Calculated properties

[rev-vdW-DF2] chlorine atom adsorbed on the Ni/Si termination of NiSi(111), axes b < a < c, 1.3 Cl atoms/nm², most stable site: largest shift in a host atom's position = 0.07 Å, host strain energy E_strain = 0.05 eV
[rev-vdW-DF2] surface-bound atomic hydrogen on aluminum (111), 2.0 × 10¹⁴ H atoms/cm², lowest-energy position: largest shift in a host atom's position = 0.12 Å, host strain energy E_strain = 0.07 eV
[rev-vdW-DF2] surface-bound atomic hydrogen on iridium (111), 10.3 H/nm² adlayer (6 per cell), weakest-bound atom in its most stable position, in the presence of the other adatoms: max. host atom displacement (combined effect of all H in the cell) = 0.13 Å, host-lattice strain energy per cell due to all H atoms = 0.15 eV
[rev-vdW-DF2] Si-terminated CoSi₂(111) with C at the transition state for inward diffusion, between the most favorable site in the first 2.58 Å below the surface and the most favorable one 2.58–5.16 Å down, 2.0 C atoms/nm² (remark: the saddle leads to a state with a displaced host atom): largest shift in a host atom's position = 0.59 Å, host strain energy E_strain = 2.12 eV
[rev-vdW-DF2] subsurface interstitial Si under the Mo(111) surface, 1.9 Si atoms/nm², most stable site 2.15 to 4.3 Å deep: largest shift in a host atom's position = 1.00 Å, host strain energy E_strain = 4.72 eV
[rev-vdW-DF2] Cu(110) with subsurface interstitial H, 1.8 × 10¹⁴ H atoms/cm², most stable position down to a depth of 2.15 Å: largest shift in a host atom's position = 0.09 Å, host strain energy E_strain = 0.07 eV
[rev-vdW-DF2] Si-terminated TaSi₂(10-12) with F at the transition state for inward diffusion, F areal density 1.0 nm⁻², path endpoints: lowest-energy sites on the surface and up to 2.15 Å below it: largest shift in a host atom's position = 1.34 Å, host strain energy E_strain = 2.26 eV
[rev-vdW-DF2] transition state for diffusion of N into the Al-terminated θ-CuAl2(001) surface, N overlayer of areal density 9.6 nm⁻² (7 atoms per cell), most weakly held atom between its optimal sites on the surface and no more than 2.15 Å beneath it, remainder left adsorbed (remark: the layer reconstructs the surface, and other reconstructions may be lower; a whole plane shifted sideways, so it may depend on the slab's size): max. host atom displacement (combined effect of all N in the cell) = 1.78 Å, host-lattice strain energy per cell due to all N atoms = 3.42 eV
[rev-vdW-DF2] the transition state for diffusion of H into the Si-terminated IrSi(011) surface, axes b < a < c, the most weakly bound atom of an adsorbed layer of 10.2 H atoms/nm² (8 per cell), with the others left on the surface, between its most stable site on the surface and that up to 2.15 Å deep: max. host atom displacement (combined effect of all H in the cell) = 0.49 Å, host-lattice strain energy per cell due to all H atoms = 1.22 eV
[rev-vdW-DF2] the transition state for diffusion of O into the Al-terminated RuAl(100) surface, 1.4 O atoms/nm², between its most stable site up to 2.15 Å deep and that 2.15 to 4.3 Å deep: largest shift in a host atom's position = 0.34 Å, host strain energy E_strain = 1.75 eV
[rev-vdW-DF2] atomic C on the Si-terminated tetragonal WSi2(112) surface, 1.2 C atoms/nm², most stable site: largest shift in a host atom's position = 0.30 Å, host strain energy E_strain = 0.40 eV
[rev-vdW-DF2] O in-diffusion saddle point at the (111)-oriented Rh surface, O overlayer of areal density 5.3 nm⁻² (3 atoms per cell), most weakly held atom between its optimal sites on the surface and no more than 2.15 Å beneath it, remainder left adsorbed: max. host atom displacement (combined effect of all O in the cell) = 0.92 Å, host-lattice strain energy per cell due to all O atoms = 2.00 eV
[rev-vdW-DF2] subsurface interstitial F under the Si-terminated tetragonal MoSi2(112) surface, the most weakly bound atom of an adsorbed layer of 4.8 F atoms/nm² (4 per cell), with the others left on the surface, most stable site up to 2.15 Å deep (remark: a host atom moved far off its site): max. host atom displacement (combined effect of all F in the cell) = 1.32 Å, host-lattice strain energy per cell due to all F atoms = 1.99 eV
[rev-vdW-DF2] atomic B on the Ru(0001) surface, 1.7 B atoms/nm², most stable site: largest shift in a host atom's position = 0.09 Å, host strain energy E_strain = 0.16 eV
[rev-vdW-DF2] subsurface interstitial O under the Si-terminated MnP-type RhSi(011) surface, axes b < a < c, 1.3 O atoms/nm², most stable site up to 2.15 Å deep: largest shift in a host atom's position = 0.67 Å, host strain energy E_strain = 2.04 eV
[rev-vdW-DF2] the transition state for diffusion of O into the Si-terminated Mo3Si(110) surface, 1.5 O atoms/nm², between its most stable site on the surface and that up to 2.15 Å deep: largest shift in a host atom's position = 0.48 Å, host strain energy E_strain = 1.89 eV
[rev-vdW-DF2] C in-diffusion saddle point at the (110)-oriented W surface, C areal density 1.8 nm⁻², path endpoints: lowest-energy sites on the surface and up to 2.15 Å below it: largest shift in a host atom's position = 0.44 Å, host strain energy E_strain = 1.67 eV
[rev-vdW-DF2] N in-diffusion saddle point at the (111)-oriented Pt surface, N areal density 2.1 nm⁻², path endpoints: lowest-energy sites on the surface and up to 2.15 Å below it: largest shift in a host atom's position = 0.36 Å, host strain energy E_strain = 1.09 eV
[rev-vdW-DF2] transition state for Si diffusion into Al/Sc-terminated Al₃Sc(111), Si areal density 1.1 nm⁻², path endpoints: lowest-energy sites on the surface and up to 2.15 Å below it (remark: the saddle leads to a state with a displaced host atom): largest shift in a host atom's position = 1.26 Å, host strain energy E_strain = 1.20 eV
[rev-vdW-DF2] interstitial oxygen just below the aluminum-terminated (110) surface of Al₃Ta, weakest-bound O at 10.0 atoms/nm² (7/cell), most stable site at 2.15–5 Å depth, others still adsorbed: max. host atom displacement (combined effect of all O in the cell) = 1.36 Å, host-lattice strain energy per cell due to all O atoms = 3.10 eV
[rev-vdW-DF2] Cl/NiSi₂(111) (Si-terminated surface), 2.0 × 10¹⁴ Cl atoms/cm², lowest-energy position: largest shift in a host atom's position = 0.03 Å, host strain energy E_strain = 0.03 eV
[rev-vdW-DF2] transition state for diffusion of B into the Si-terminated C54-TiSi2(111) surface, axes a < b < c, 1.5 B atoms/nm², between its most stable site on the surface and that up to 2.15 Å deep (remark: the clean surface is partly reconstructed): largest shift in a host atom's position = 1.51 Å, host strain energy E_strain = 1.66 eV
[rev-vdW-DF2] fluorine atom adsorbed on the Al/Ir termination of IrAl(110), 2.0 × 10¹⁴ F atoms/cm², lowest-energy position (remark: has an imaginary mode, so a lower structure may lie near): largest shift in a host atom's position = 0.49 Å, host strain energy E_strain = 0.33 eV